formula	symmetry	system	method	remark	result
AsB3N2	C222, #21	in the B3N2P lattice	evGW@r2SCAN	-	calculated minimum direct band gap 1.835 eV
NaOSbSr2	P4/mmm, #123	-	TASK	-	calculated bandgap 1.63 eV
CuHfNb	P4/nmm, #129	in the HfMoCu lattice	HSE	doubtful: the k-mesh, or the interpolation on it, may be too coarse; without LO-TO splitting	top zone-centre optical mode 222 1/cm
Na2MgC2O6	R-3m	-	AM05	-	electron effective mass 0.84 m_e
PtCu2Al	P4/mmm	-	r2SCAN+rVV10	-	volume 12.9 Å^3/atom
LiTaS3	R3c	-	r²SCAN	-	crystallographic density Dx 4.925 g/cm^3; mean nearest-neighbour (NN) spacing 2.365 Å; lattice parameter a 6.280 Å; lattice parameter c 16.82 Å; mean distance d_avg of the 4 nearest atoms from the S site 2.518 Å
C3In2N6	R32, #155	-	r²SCAN	-	orientationally averaged effective hole mass (harmonic average) 1.460 m_e; frequency of the highest optical mode at Γ in the computed cell 2108 1/cm
InS3Sc	P21/m, #11	-	r2SCAN+D3(BJ)+SOC	-	enthalpy of formation -1.54 eV per atom
Zr2Si2TeSe	P4mm	+2% biaxial strain in the (110) plane, other dimensions held	HSE	without LO-TO splitting	top zone-centre optical mode 344 1/cm
LiCuInAlTe4	I-4	+3% uniaxial strain along [110]	PET-MAD-S 1.6 (machine-learned potential)	-	strain energy 3.633 meV atom⁻¹; σ (uniaxial, tension positive) 1.313 GPa
AsLi6Sb	P-6m2, #187	-	r²SCAN	-	volume 17.8 Å^3/atom
Pd3Rb2Se4	Fmmm, #69	-	HSE	-	calculated bandgap 1.69 eV
AlCaLi	P-62m, #189	-	HSE	doubtful	near-Fermi-level density of states (DOS, window half-width ≈ 0.2 eV) 0.793 states/eV per atom
Ge3S3SnTe	Pm, #6	-	r2SCAN+rVV10	-	electron effective mass 0.92 m_e
AgBa2Cu3O4	C2/m, #12	-	HSE	-	calculated minimum direct band gap 2.855 eV
AtBa2O6Rb	R-3, #148	-	HSE	-	volume 18.5 Å^3/atom
Ge4SnSi2C	Pm	-	r2SCAN+SOC	-	enthalpy of formation 0.40 eV per atom
Rb3Sc2AlSb3H3	R3	-	r2SCAN+SOC	-	enthalpy of formation -0.56 eV per atom
HfZr2Se3Te3	Cm	-	HSE	-	near-Fermi-level density of states (DOS, window half-width ≈ 0.2 eV) 0.071 states/eV per atom
PdPtS8Sn2	P-1, #2	(100)-plane biaxial strain: +3.6%	r2SCAN+D3(BJ)	without LO-TO splitting	top zone-centre optical mode 331 1/cm
Be2N3Sb	Cmc21, #36	-	DFT-LDA	-	electron effective mass 0.31 m_e
O2W	Fm-3m, #225	-	PET-OMat-S (machine-learned potential)	without LO-TO splitting	top zone-centre optical mode 581 1/cm
BrSbSr2	R-3m, #166	-	GLLB-SC	-	orientationally averaged effective hole mass (harmonic average) 0.625 m_e
GaO8V2Y	I-4, #82	-	GGA-PBEsol	-	enthalpy of formation -2.49 eV per atom